breakdown of Si(CH3)3(OH) already adsorbed on ruthenium (0001) into Si(CH3)2(OH)* and CH3*
functional: non-spin-polarized r²SCAN+rVV10//rev-vdW-DF2
remark: the same calculation in rev-vdW-DF2 missed its lab check; these minima needn't be the lowest
Ea,fwd (from the adjacent pre-TS minimum): 0.755 eV
reverse activation energy relative to the adjacent product-side local minimum: 1.195 eV